rhombohedral Sn4SO7 [R3, No. 146] was studied in r²SCAN, where its atomic volume equals 12.1 Å^3/atom. monoclinic Pd2WSe6 [C2/m, No. 12] was studied in r2SCAN-L (remark: doubtful: it includes the strain energy of another functional's geometry), where its E_f equals -0.23 eV atom⁻¹.